Computed values

RPBE ΔSCF on r²SCAN+rVV10 geometries predicts that a surface Co atom (bonded to 9 Co, and to N of the adsorbate; 0.2 Å above the adsorbate-free surface's top heavy atom; one of 3 alike) beside adsorbed atomic N on bare Co(0001) (coverage 1.19 per nm²) (remark: about the mean of a spin-split line) has a core-level Co 2p3/2 binding-energy shift (relative to the substrate's own line) of 0.04 eV.